Simulation summary

* Pt adatom on free-standing single-layer hexagonal BN with an SW defect, adsorption geometry, approach from the underside: r²SCAN+rVV10 (remark: this method missed its lab check; the atom heals the defect) height above the sheet's mid-plane -2.01 Å
* Pd adatom on free-standing 1H-WSe2 monolayer with a WSe_3 vacancy cut from the upper face, one W removed with three of its Se neighbours, adsorption geometry, approach from the underside: r²SCAN+rVV10 (remark: this method missed its lab check) height above the sheet's mid-plane -1.45 Å
* Ir single atom + V_S(top) in free-standing 1T-PtS2 monolayer, adsorption from the upper side, relaxed: r²SCAN+rVV10 (remark: this method missed its lab check) height above the sheet's mid-plane 1.40 Å
* K adatom on free-standing 1H-WS2 monolayer with a WS_3 vacancy cut from the upper face, one W removed with three of its S neighbours, at the saddle point for penetration through the sheet: r²SCAN+rVV10 height above the sheet's mid-plane -0.47 Å, Bader charge of K 0.71 e, Hirshfeld moment of K 0.02 μB, net spin moment 1 μB, shortest K-S distance 2.72 Å, shortest K-W distance 3.17 Å
* one Zn atom on a free-standing 1H-TaS2 sheet with an O impurity on one S site of the upper surface, at the saddle point for penetration through the sheet: rev-vdW-DF2 height above the sheet's mid-plane 0.06 Å, Bader charge of Zn 0.69 e, Hirshfeld moment of Zn 0.00 μB, net spin moment 0 μB, shortest Zn-O distance 1.99 Å, shortest Zn-S distance 2.30 Å
* one Li atom on a free-standing 1H-WS2 sheet with an O impurity on one S site of the upper surface, at the saddle point for penetration through the sheet: r²SCAN+rVV10 height above the sheet's mid-plane -0.15 Å, Bader charge of Li 0.80 e, Hirshfeld moment of Li 0.03 μB, net spin moment 1 μB, shortest Li-O distance 2.02 Å, shortest Li-W distance 2.13 Å
* Ru adatom on free-standing single-layer hexagonal BN with an SW defect, at the saddle point for penetration through the sheet: r²SCAN+rVV10 (remark: the atom heals the defect) height above the sheet's mid-plane -0.04 Å, Bader charge of Ru 0.89 e, Hirshfeld moment of Ru 1.42 μB, net spin moment 2 μB, shortest Ru-N distance 1.90 Å, shortest Ru-B distance 1.96 Å
* one Na atom on free-standing monolayer 1H-MoS2 with O in place of one S of the upper face, where it lands from below: r²SCAN+rVV10 (remark: this method missed its lab check) height above the sheet's mid-plane -3.61 Å